First-principles data

Formula & Space group & Case & Theory & Remark & Result \\
\hline
PdHCl$_6$ & #12 & - & r2SCAN+D3(BJ) & - & density 3.116 g/cm³; mean distance to the nearest neighbour 2.022 Å; lattice constant a 6.121 Å; lattice constant b 10.24 Å; lattice constant c 5.914 Å; β of the conventional cell 113.0 ° \\
CuBiBaTe$_3$ & #63 & - & B3PW91 & - & onset of strong absorption (10 per μm) 2.485 eV; reflectance at 589 nm 34.37 %; refractive index at 589 nm 3.834; extinction coefficient at 589 nm 0.021; refractive index at 193 nm 1.504; extinction coefficient at 193 nm 2.064 \\
Ba$_3$As$_2$P & #189 & - & B3PW91 & - & calculated smallest direct gap 1.605 eV \\
NiTa$_3$ & #223 & same cell size and shape as Ta$_3$Pd & GGA-PBEsol & - & density of states within about 0.2 eV of the Fermi level 1.031 states/eV per atom; shear modulus (Hill average) 87.94 GPa; Young's modulus (Hill average) 225.2 GPa; elastic constant C11 354.7 GPa; elastic constant C12 79.04 GPa; elastic constant C44 64.58 GPa \\
LuScCu2O2Se2 & P4mm & - & r²SCAN & - & lattice constant a 3.749 Å; lattice constant c 8.735 Å; density 7.263 g/cm³; mean distance to the nearest neighbour 2.311 Å; shortest distance from O to its first shell of neighbours 2.104 Å; longest distance from O to its first shell of neighbours 2.198 Å \\
Ti2GeN & P63/mmc & +6.75% shear strain between [0001] and [1-100] & OFR2 & - & density of states within about 0.2 eV of the Fermi level 0.526 states/eV per atom; energy relative to the unstrained cell 22.74 meV/atom; shear stress 8.502 GPa \\
CaAsF & Cmcm & - & vdW-DF3-opt2 & doubtful: the k-mesh, or the interpolation on it, may be too coarse & density of states within about 0.2 eV of the Fermi level 0.121 states/eV per atom \\
ZnHgMg$_2$S$_4$ & #121 & applied [100]–[001] shear of +1.5% & r2SCANh & - & calculated smallest direct gap 2.776 eV \\